{"compound": "Ag2Ga2TeSe3", "space_group": "C2", "method": "r²SCAN+rVV10", "shear elastic modulus [GPa]": 15.6, "elastic modulus [GPa]": 42.9, "lateral contraction ratio ν": 0.37, "crystallographic density Dx [g/cm3]": 5.79, "bulk modulus B [GPa]": 55.7, "Ranganathan–Ostoja-Starzewski anisotropy index": 0.75}
{"compound": "CaCuNiZn", "space_group": "R3m", "method": "r²SCAN", "shear elastic modulus [GPa]": 29.4, "elastic modulus [GPa]": 76.8, "lateral contraction ratio ν": 0.30, "crystallographic density Dx [g/cm3]": 5.19, "bulk modulus B [GPa]": 61.3, "Ranganathan–Ostoja-Starzewski anisotropy index": 2.1}